First-principles data

orthorhombic Pb$_2$HgS$_3$ in Immm by MACE-MPA-0 (machine-learned potential) → energy of formation -0.33 eV per atom
hexagonal WMnGaC in P$\bar{6}$m2 by PBEsol → energy of formation -0.09 eV per atom
tetragonal Tl$_2$TaSCl$_5$ in I4mm by r²SCAN → energy of formation -1.37 eV per atom
hexagonal La$_3$ScSb$_5$ in P6$_3$/mcm by PBEsol → energy of formation -1.13 eV per atom
tetragonal zircon BiVO$_4$ by LAK → energy of formation -2.21 eV per atom
RhSbS in Pmn21 by WC (remark: doubtful: it includes the strain energy of another functional's geometry) → energy of formation -0.60 eV per atom
InGaAl4N2P4 in No. 8 by HSE06 → energy of formation -0.63 eV per atom
rhombohedral Ir$_4$ZnGa$_3$ in R$\bar{3}$m by PBEsol → energy of formation -0.40 eV per atom
ScGaO3 in Pmn21 by PBEsol → energy of formation -2.54 eV per atom
monoclinic ordered InBr$_{0.8}$I$_{0.2}$ in C2/m by HSE06 (remark: doubtful: it includes the strain energy of another functional's geometry) → energy of formation -0.70 eV per atom
U3As4 in I-43d by MS0 (remark: doubtful: it includes the strain energy of another functional's geometry) → energy of formation -0.58 eV per atom [experimental value: formation enthalpy -720 kJ/mol (298.15 K)]
Sn2SiGe2 in Cm by PBEsol → energy of formation 0.08 eV per atom